Computed values

According to r2SCAN meta-GGA, ZnGa2GeP4(102) (I-42m, no. 121) has a surface energy of 0.9 J/m².